[r2SCAN+rVV10] lead cadmium telluride PbCdTe₂ (No. 156): lowest optical phonon at the zone centre (negative if imaginary) = 11.46 cm⁻¹
[DFT (PBEsol)] intermetallic Ag₅Pd (No. 189), constrained to the Ag₅In lattice: lowest optical phonon at the zone centre (negative if imaginary) = 65.30 cm⁻¹